B3LYP-D4/C-PCM run on TS of water-induced W–O bond cleavage in WO2(OH)–OWO2OH, a WO3 cluster model, in aqueous solution, 4 further explicit waters, in pure water, hydrolysis; at this point: W-O breaks finished: W–O distance to the leaving group = 3.159 Å, absolute value of the imaginary frequency = 49 1/cm